PBEsol + transition-state theory with r2SCAN vibrations predicts that the Pd vacancy on Si-terminated MnP-type PdSi(100) (ideal cut) (remark: the same calculation in r2SCAN missed its lab check on pure metals' adatoms; its lowest form is Si vacancy plus Si on Pd's site; another, rearranged cut of this plane is lower; this ideal face wouldn't be stable in equilibrium) has a log₁₀(D_∥ / cm² s⁻¹) of the defect at 300 °C, parallel to [010] of -11.6.